DFT results

## AgInSn$_{3}$ (001) in C2/m, 11.6 Å thick film
v2-sregTM results
density of states within about 0.2 eV of the Fermi energy: 0.401 states/eV per atom

## LaRhGa in P4/nmm, (100) surface, 10.7 Å film
HSE12s results
density of states within about 0.2 eV of the Fermi energy: 0.698 states/eV per atom